Task: estimate the DFT-PBEsol result for Ti diffusion along the Σ5 (310)[001] symmetric tilt grain boundary in fcc Al (remark: the same calculation in r2SCAN missed its lab check; may depend on the cell's width).
Answer: activation energy for migration of the Ti–vacancy pair on Al sites along [1-30] 1.16 eV